According to DFT (PBEsol), BeZn3S2Se2 in R3m has a ΔH_f of -0.76 eV per atom. According to HSE06 hybrid DFT, MnMo5 in Cmmm (remark: not the ground state) has a ΔH_f of 0.17 eV per atom. At the DFT (PBEsol) level, the titanium chromium ruthenium nitride Ti2CrRuN4 in P-6m2 shows a ΔH_f of -0.80 eV per atom. According to r2SCAN+SOC, the Hg-Sn-Bi compound HgSnBi2 in Pm-3m (remark: doubtful: it includes the strain energy of another functional's geometry) has a ΔH_f of 0.18 eV per atom. At the DFT-LDA level, beta-brass (CuZn) in Pm-3m (remark: doubtful: it includes the strain energy of another functional's geometry) shows a ΔH_f of -0.10 eV per atom. When it is measured, the formation enthalpy is -23.45 kJ/mol (β′, 298 K). According to PET-OMat-S (machine-learned potential), Sc6AlN7 in I4/mmm has a ΔH_f of -1.82 eV per atom. According to DFT (PBEsol), CaAg4P2 in R-3m has a ΔH_f of -0.28 eV per atom. At the r2SCAN meta-GGA level, BaAg2AlS4 in I-42m shows a ΔH_f of -1.13 eV per atom. According to MACE-MPA-0 (machine-learned potential), GaBP2 in P-4m2 has a ΔH_f of -0.18 eV per atom. At the DFT (PBEsol) level, ordered HgSe0.5Te0.5 in I-42m shows a ΔH_f of -0.17 eV per atom. According to PET-OMat-S (machine-learned potential), the La-Y-Co-Ga compound LaY2Co4Ga2 in C2/m has a ΔH_f of -0.37 eV per atom. According to DFT-LDA, the Sc-In compound Sc5In3 in Cmmm (remark: doubtful: it includes the strain energy of another functional's geometry) has a ΔH_f of -0.41 eV per atom. According to DFT (PBEsol), Mg3ZnSTeSe2 in Amm2 has a ΔH_f of -0.94 eV per atom. According to RPA@PBEsol, Mn3Fe2Co in Cm (remark: doubtful: it includes the strain energy of another functional's geometry) has a ΔH_f of 0.11 eV per atom. According to PET-OMat-S (machine-learned potential), La2Mn2CGe2 in C2/m has a ΔH_f of -0.54 eV per atom. According to r2SCAN meta-GGA, La6Al2NO in Fm-3m has a ΔH_f of -1.22 eV per atom. According to DFT (PBEsol), TbNi4Au in F-43m has a ΔH_f of -0.41 eV per atom. According to RPA@r2SCAN, the titanium nickel boride TiNi2B4 in Immm (remark: doubtful: it includes the strain energy of another functional's geometry) has a ΔH_f of -0.50 eV per atom. According to PET-MAD-S 1.6 (machine-learned potential), In3GaAs2Sb2 in Pmm2 has a ΔH_f of -0.28 eV per atom. According to DFT (PBEsol), MgSnO2 in Pmmn has a ΔH_f of -1.78 eV per atom. According to r2SCAN meta-GGA, SrNiPdGaSi in Pma2 has a ΔH_f of -0.63 eV per atom. At the DFT (PBEsol) level, the lutetium scandium oxide Lu3ScO6 in R-3 shows a ΔH_f of -3.65 eV per atom. At the SevenNet-0 (machine-learned potential) level, the calcium tin sulfide CaSn2S3 in P-3m1 shows a ΔH_f of -0.95 eV per atom. At the DFT (PBEsol) level, the aluminum germanide Al2Ge3 in Fmmm shows a ΔH_f of 0.16 eV per atom. According to OFR2, TiRuPtZn in F-43m (remark: doubtful: it includes the strain energy of another functional's geometry) has a ΔH_f of -0.68 eV per atom. According to MACE-MPA-0 (machine-learned potential), the Ti-Ru-Ni-In compound TiRuNi3In3 in Amm2 has a ΔH_f of -0.18 eV per atom. According to DFT-LDA, the vanadium zirconium sulfide V3ZrS8 in R-3m (remark: doubtful: it includes the strain energy of another functional's geometry) has a ΔH_f of -1.22 eV per atom. At the DFT (PBEsol) level, the neodymium copper silicide NdCuSi in P4/nmm shows a ΔH_f of -0.55 eV per atom. According to DFT-LDA, the In-Y-Fe compound In3Y4Fe2 in P2/m (remark: doubtful: it includes the strain energy of another functional's geometry) has a ΔH_f of -0.35 eV per atom. According to r2SCAN meta-GGA, CaPb2SnTe3S in Pm has a ΔH_f of -0.82 eV per atom. According to DFT (PBEsol), the Pd-Pt-Al compound Pd3Pt3Al8 in P2/m has a ΔH_f of -0.72 eV per atom. According to SevenNet-l3i5 (machine-learned potential), the tantalum lead selenide TaPbSe2 in P6_3/mmc has a ΔH_f of -0.65 eV per atom.